Simulation summary

Crystal & Symmetry & Case & Theory & Remark & Compression modulus [GPa] \\
\hline
AlV$_{3}$W$_{2}$ & P4/mmm, no. 123 & - & DFT-PBEsol & - & 211 \\
MgS$_{4}$Sc$_{2}$ & R$\bar{3}$m, no. 166 & - & r²SCAN+D3(BJ) & - & 40 \\
CoScZnZr & P4mm, no. 99 & - & MACE-MPA-0 (machine-learned potential) & - & 89 \\
HgLaPb & P6$_{3}$mc, no. 186 & - & DFT-PBEsol & - & 55 \\
Fe5Si & P4/mmm & - & hybrid DFT (HSE06) & - & 116 \\
SiV$_{2}$ & I4/mmm, no. 139 & - & PET-OMat-S (machine-learned potential) & - & 187 \\
Mn2CrSi & I4/mmm & - & SevenNet-l3i5 (machine-learned potential) & doubtful: it relaxed to a cell whose proportions differ from the given one's by over 8% & 257 \\
CdSe$_{4}$Zn$_{3}$ & I$\bar{4}$2m, no. 121 & - & PET-MAD-S 1.6 (machine-learned potential) & - & 57 \\
GaNiPd$_{2}$ & P4/mmm, no. 123 & - & PET-OMat-S (machine-learned potential) & - & 162 \\
Si$_{13}$Sn$_{3}$ & R3m, no. 160 & - & PET-OMat-S (machine-learned potential) & - & 72 \\
tetragonal BaS$_{3}$Zr & - & - & hybrid DFT (HSE06) & - & 76 \\
Cd4HgZnTe6 & P3m1 & - & DFT (r2SCAN) & - & 41 \\
Ba2SrPbTe4 & P2/m & - & DFT (r2SCAN) & - & 34 \\
PdPt2Al & P4/mmm & - & EAM (force field) & - & 229 \\
CoCuTa$_{2}$ & I4/mmm, no. 139 & - & DFT-PBEsol & - & 212 \\
Mo3Co3Pt2 & Pmm2 & - & DFT-PBEsol & - & 258 \\
Co$_{7}$Ti$_{2}$ & C2/m, no. 12 & - & MACE-MPA-0 (machine-learned potential) & - & 209 \\
Cs$_{2}$KRbTe$_{6}$ & Cm, no. 8 & - & DFT (r2SCAN) & - & 13 \\
FeIr$_{7}$ & Fm$\bar{3}$m, no. 225 & - & MACE-MPA-0 (machine-learned potential) & not the ground state & 374 \\
Ir$_{4}$MnSc & F$\bar{4}$3m, no. 216 & - & SevenNet-0 (machine-learned potential) & not the ground state & 226 \\
L12 Ir$_{3}$Ti & - & P = 2 GPa & PET-OMAD-S (machine-learned potential) & - & 307 \\
Fe$_{5}$Sc$_{4}$Zr & P4/mmm, no. 123 & - & DFT-PBEsol & - & 126 \\
Cs$_{2}$Hg$_{2}$Se$_{3}$ & C2/m, no. 12 & - & PET-OMAD-S (machine-learned potential) & - & 19 \\
Ti2Au2AlTl & P-4m2 & - & DFT-PBEsol & - & 122 \\